crystal, space group, system, functional, calculated energy gap [eV]
MoO2, #136, in the unit cell of VO2, PBE, 0.00